DFT results

CdI2-type SiS2 [P-3m1] / r2SCAN+D3(BJ) / energy relative to the P6322 structure: -226.6 meV/atom